## hexagonal gallium(III) nitride, Pt_Ga center, charge +2, spin 1/2, about Cs symmetry, nucleus: Ga with 4 N at 1.92 to 1.97 Å, 3.29 Å from the atom with the most spin, mean of 2 alike
r2SCAN on HSE06 geometries results
remark: rough, as it's sensitive to the k-mesh; the isotropic part lacks core polarization; in a test radical the isotropic part was over 25% off the all-electron value
isotropic hf interaction constant a of ⁶⁹Ga: -9.88 MHz
⁶⁹Ga anisotropic hyperfine parameter b (A∥ = a + 2b): 4.15 MHz